a-Si22.8Ba13.2Al4O50.4N9.6 was studied in r2SCAN+rVV10 (remark: a learned potential made the glass), where its electronic dielectric constant equals 2.83 and its static dielectric constant equals 8.94. amorphous niobium titanium oxide (Nb0.51Ti0.49O2.255) was studied in r2SCAN+rVV10 (remark: a learned potential made the glass), where its electronic dielectric constant equals 5.19 and its static dielectric constant equals 30.8. Within r2SCAN+rVV10, amorphous Ti91Si9 oxide (remark: a learned potential made the glass) is found to have an electronic dielectric constant of 5.26 and a static dielectric constant of 28.0. amorphous zirconium aluminum yttrium oxide (Zr0.51Al0.3Y0.19O1.755) was studied in r2SCAN+rVV10 (remark: a learned potential made the glass), where its electronic dielectric constant equals 4.03 and its static dielectric constant equals 17.4. amorphous hafnium scandium titanium oxide (Hf0.69Sc0.16Ti0.15O1.92) was studied in r2SCAN+rVV10 (remark: a learned potential made the glass), where its electronic dielectric constant equals 4.48 and its static dielectric constant equals 20.1. amorphous silicon lanthanum magnesium potassium oxide (Si0.56La0.3Mg0.08K0.06O1.68) was studied in r2SCAN+rVV10 (remark: a learned potential made the glass), where its electronic dielectric constant equals 2.89 and its static dielectric constant equals 10.9. a-Ge-S-Te (38 at.% S and 20 at.% Te, balance Ge) was studied in r2SCAN+rVV10 (remark: a learned potential made the glass), where its electronic dielectric constant equals 9.29 and its static dielectric constant equals 18.0. amorphous Ge22Se66S7Te5 was studied in r2SCAN+rVV10 (remark: a learned potential made the glass), where its electronic dielectric constant equals 6.49 and its static dielectric constant equals 8.40. a-Sn-Hf-In-O (cation ratio Sn:Hf:In = 80:15:5) was studied in r2SCAN+rVV10 (remark: a learned potential made the glass), where its electronic dielectric constant equals 4.30 and its static dielectric constant equals 14.8. Within r2SCAN+rVV10, amorphous Ge48Si12Se40 (remark: a learned potential made the glass) is found to have an electronic dielectric constant of 14.6 and a static dielectric constant of 23.6. Within r2SCAN+rVV10, a-ITO (In:Sn = 67:33) (remark: a learned potential made the glass) is found to have an electronic dielectric constant of 4.41 and a static dielectric constant of 16.5. Within r2SCAN+rVV10, amorphous indium tin gallium zinc oxide (In0.31Sn0.27Ga0.23Zn0.19O1.54) (remark: a learned potential made the glass) is found to have an electronic dielectric constant of 4.22 and a static dielectric constant of 15.7. amorphous silicon calcium zinc boron oxide (Si0.63Ca0.14Zn0.12B0.11O1.685) was studied in r2SCAN+rVV10 (remark: a learned potential made the glass), where its electronic dielectric constant equals 2.40 and its static dielectric constant equals 5.72. amorphous titanium hafnium aluminum oxide (Ti0.55Hf0.27Al0.18O1.91) was studied in r2SCAN+rVV10 (remark: a learned potential made the glass), where its electronic dielectric constant equals 4.76 and its static dielectric constant equals 21.6. a-Al18.5B13.3Si7.7Ba3.4O37.6N19.4 was studied in r2SCAN+rVV10 (remark: a learned potential made the glass), where its electronic dielectric constant equals 3.07 and its static dielectric constant equals 8.40. Within r2SCAN+rVV10, amorphous aluminum silicon oxide (Al0.7Si0.3O1.65) (remark: a learned potential made the glass) is found to have an electronic dielectric constant of 2.65 and a static dielectric constant of 8.41.